Simulation summary

## eta-MgZn2, r2SCAN-optimized geometry
PBEsol + Boltzmann transport with a constant mean free path results
remark: the same calculation in r2SCAN missed its lab check; a component's sign depends on the scattering that is assumed
low-field ordinary Hall constant at 295 K for a field applied along the a direction (positive if hole-like): 4.43 ×10⁻¹⁰ m³/C
ordinary weak-field Hall coefficient at 295 K with the field along the c axis (negative for electron-like carriers): -1.52 ×10⁻¹⁰ m³/C
ordinary Hall coefficient R_0 in the weak-field limit at 295 K, averaged over directions (negative for electron-like carriers): 2.45 ×10⁻¹⁰ m³/C

## B33 nickel titanium, r²SCAN geometry, a < c < b setting
HSE06 + Boltzmann transport with a constant mean free path results
remark: the same calculation in r2SCAN missed its lab check
Hall carrier concentration n_H at 295 K (from the magnitude of the mean R_H): 2.01 ×10²² cm⁻³
μ_H/λ at 295 K (mean free path λ in nm): 1.43 cm²/Vs

## the reaction cyclo[CCHCHCH(O)CHCH]* + O* → cyclo[CCCHCH(O)CHCH]* + OH* on Mo(110)
harmonic transition-state theory on optB88-vdW//rev-vdW-DF2 results
remark: the same calculation in rev-vdW-DF2 missed its lab check on barriers
log₁₀(k_1/s⁻¹), forward step, per site with θ = 1 for each adsorbed reactant, T = 200 °C: -1.6
log₁₀(k_1/s⁻¹), forward step, per site with θ = 1 for each adsorbed reactant, T = 300 °C: 1.0
log₁₀(k_1/s⁻¹), forward step, per site with θ = 1 for each adsorbed reactant, T = 400 °C: 2.8
lg(k_rev/s⁻¹) at 300 °C, site-normalised, unit coverages: 6.0

## reaction of HfI4 with HCl to form HfClI3 and HI in the gas phase
ωB97X-D3(BJ) results
entropy of activation at 298 K with respect to the free reactants (singlet channel, 1 bar standard state): -127.4 J/(mol K)
change in zero-point energy on going from the free reactants to the singlet transition state: -5.3 kJ mol⁻¹

## gas-phase dissociative ionization e⁻ + BHEt2 → BHEt⁺ + C2H5 + 2 e⁻
PBE0-D3(BJ)//ωB97X-D3(BJ) results
remark: not checked against measurements
thermochemical threshold at 0 K: 11.08 eV

## non-crystalline In–Ga–Zn oxide with [In]:[Ga]:[Zn] = 1:1:4, O atom (bonded to 1 Ga and 3 Zn at 1.87 to 2.09 Å), quenched sample no. 3, free of defects
HSE06 on r2SCAN geometries results
remark: such values missed their lab check; a learned potential made the glass
C_Q (e²qQ/h) of ¹⁷O: 1.93 MHz

## bare CoSi2(111), ending in a Si-Co-Si trilayer, C atom (bonded to 2 H, O and C; one of 4 alike) of intact adsorbed Si(OEt)4, coverage 0.91 per nm²
r2SCAN ΔSCF on r2SCAN+rVV10 geometries results
remark: its lab check passed, but had no case like this
BE(C 1s) relative to the Fermi edge with single-line experimental calibration: 286.41 eV

## monoclinic HfO2 (P21/c), Co on Hf's site, net spin 3 μB at charge +2 and 2 μB at charge +1, in a metastable form at charge +1
DD-r2SCAN results
remark: the same atoms are lower as another defect; the spin is unsure; the host itself traps this carrier about as well
trap level E_t − E_v (2+/+): 0.90 eV
trap depth E_c − E_t (2+/+): 5.68 eV

## interstitial molecular O2 in amorphous InGaZnO4 quenched at 270 K/ps, void-adjacent site where it sits as triplet O2 in charge state 0, one O not bonded to any metal, the other bonded to In at 2.52 Å
HISS results
remark: a learned potential made the glass; not checked against measurements, and a related check on crystals missed; one site in one model
trap depth E_c − E_t (0/2-): 0.87 eV
trap depth E_c − E_t (0/-): 1.18 eV
trap depth E_c − E_t (-/2-): 0.55 eV

## bixbyite In2O3 (Ia-3), Si on In's site next to interstitial O, charge 0, spin 1/2, on the In site with 6 O at a mean 2.19 Å, about C1 symmetry
r2SCAN on HSE06 geometries results
remark: this charge is never the stable one
total spin-up minus spin-down population of the In atoms: -0.02 electrons
total spin-up minus spin-down population of the O atoms: 1.01 electrons
total spin-up minus spin-down population of the Si atoms: 0.01 electrons

## amorphous Al2O3 with 7.2 OH per nm², Al atom (bonded to O and 2 C, and to O of the surface) of intact adsorbed AlMe2(OiPr), coverage 0.90 per nm²
r2SCAN ΔSCF on r2SCAN+rVV10 geometries results
remark: its lab check passed, but had no case like this; one small patch, and a learned potential made the glass; the surface is metastable, as it has a lower form; a bond of the surface opens
Al 2p3/2 binding energy shift relative to the substrate peak: -0.59 eV
initial-state contribution to the substrate-referenced aluminum 2p3/2 binding-energy shift: -0.76 eV
core-hole screening contribution to the Al 2p3/2 BE shift relative to the substrate signal: 0.17 eV

## antimony–tantalum neutral-atom pair in isolation, lowest state identified, atoms colliding head-on, vs. initial relative kinetic energy
scalar-relativistic Hartree-Fock results
remark: not checked against measurements
classical turning point at 300 eV: 0.994 Å
classical turning point at 1000 eV: 0.742 Å
classical turning point at 3000 eV: 0.546 Å

## gas-phase reaction BCl3 → BCl2 + Cl
a collision-limit estimate on ωB97M(2)//PBE0-D3(BJ) results
remark: not checked against measurements
log10 k_∞ (s⁻¹), upper bound, 200 °C: -37.4
log10 k_∞ (s⁻¹), upper bound, 300 °C: -27.9
log10 k_∞ (s⁻¹), upper bound, 400 °C: -21.1

## H-capped Si(111) surface, one H per top-layer Si atom, reaction Si-H* + HfCl4 → Si-HfCl3* + HCl (ligand exchange on a hydrogen-ended surface), surface cell area 1.15 nm²
RPBE//r2SCAN+rVV10 results
remark: not checked against measurements
forward reaction barrier from the adsorbed state: 2.31 eV
E_TS − E(separated reactants): 2.60 eV
energy barrier of the reverse surface reaction, from adsorbed products: 0.33 eV
overall kinetic barrier for reaction and desorption (largest cumulative climb between any state and a later one): 2.60 eV

## the aqueous cleavage of the Si-H bond of SiH(SiH3)2-H (a cluster model of silicon) by OH⁻, 1 further explicit water, etchant at 1 mol/L, associative path
ωB97M-V/SMD//B3LYP-D4 results
remark: this method missed its lab check; with so few waters the separated reactants lie too high, so the etchant seems too reactive
gas-phase electronic energy component of the Gibbs free energy of activation at 25 °C: -113.9 kJ mol⁻¹
implicit solvation contribution to the free energy barrier at 25 °C: 113.7 kJ mol⁻¹
ZPE contribution to ΔG‡ at 25 °C: 1.4 kJ mol⁻¹
thermal enthalpy contribution to the Gibbs free energy of activation at 25 °C: -0.4 kJ mol⁻¹
−TΔ‡S (25 °C): 40.3 kJ mol⁻¹

## gaseous AlHCl2⁻, doublet, anion of: dichlorohydridoaluminium
ωB97X-D3(BJ) results
Hirshfeld partial charge on aluminum: 0.00 e
Hirshfeld partial charge on hydrogen: -0.22 e
Hirshfeld atomic charge of each Cl: -0.39 e
Hirshfeld ρ_s(Al): 0.78
Hirshfeld ρ_s(H): 0.08
unpaired spin population on each chlorine from Hirshfeld analysis: 0.07

## reaction Cu(CF3C(O)CC(CF3)O)(vtms)* → Cu(vtms)* + CF3C(O)CC(CF3)O* on Cu(111), vtms: vinyltrimethylsilane, SiC5H12
r2SCAN+rVV10//rev-vdW-DF2 results
remark: this method puts whole depositions too far uphill
Δ_rE for separately adsorbed species: 0.24 eV

## amorphous In-Ga-Zn oxide (In:Ga:Zn = 3:2:1), In atom (bonded to 5 O; 2.98 Å from the defect) at an O vacancy (charge +2; the missing O was bonded to 2 In and 2 Ga; nearest metals In at 2.2 Å, Ga at 2.2 Å, Ga at 2.3 Å, In at 2.4 Å and In at 3.0 Å)
r²SCAN results
remark: not checked against measurements; a learned potential made the glass; includes a lasting rearrangement of the glass; without the cell's charged background, about 0.2 eV higher per unit of positive charge; with the core hole its sign may differ
In 1s XPS binding energy shift (initial-state approximation) referenced to the mean of all In sites in the defect-free film: 0.02 eV
initial-state chemical shift of the In 1s XPS binding energy from the same atom's defect-free value: -0.28 eV

## clean W(110) surface, reaction HfCl4 → HfCl3* + Cl* at a full inhibitor layer of hexafluoroacetylacetone (enol) (bound by Hhfac → C5HO2F6* + ½ H2; 2.0 per nm²), 1.48 nm² surface unit cell
rev-vdW-DF2//r2SCAN+rVV10 results
remark: not checked against measurements
E(adsorbed products) − E(separated reactants): -1.28 eV

## aluminum antimonide (AlSb) (F-43m, No. 216), slip by 1/6[11-2] on (111), slip between the narrowly spaced planes (glide set), biaxial in-plane strain of +2%
PBEsol on r2SCAN geometries results
remark: not checked against measurements
γ_usf with in-plane atomic positions held fixed and relaxation along the plane normal: 1022 mJ/m²
generalized stacking fault energy (GSFE) at the end of the slip path, relaxed only normal to the fault plane: 31.3 mJ/m²

## H2 adsorbed on the Rh(111) surface precovered with 9.9 × 10^14 CO/cm², 1.01 nm² surface supercell
r2SCAN+rVV10//rev-vdW-DF2 results
remark: the same calculation in rev-vdW-DF2 missed its lab check on clean surfaces; the slab's lower magnetic state isn't used
ΔE_ads (negative for stable adsorption): -0.33 eV

## conversion of Ta(CH3O)2N* + H* to Ta(CH3O)N* + CH3OH* on the N termination of ε-TaN(10-11)
optB88-vdW//rev-vdW-DF2 results
remark: this method puts whole depositions too far uphill
Δ_rE for separately adsorbed species: 2.06 eV

## the gas-phase protolysis WCl5 + CH3OH → W(CH3O)Cl4 + HCl
PBE0-D3(BJ)//ωB97X-D3(BJ) results
remark: the same calculation in ωB97M-V missed its lab check on transition metals' reaction enthalpies; strong spin-orbit coupling is left out
enthalpy change from reactants to products at 298 K: -38.5 kJ mol⁻¹

## hcp ruthenium metal (P6_3/mmc, No. 194), indium–vacancy pair (In_Ru–V_Ru), lowest-energy state along the hop path
r²SCAN results
remark: a rival form or path lies close; the same calculation in PBEsol missed its lab check
defect relaxation volume: 1.7 Å^3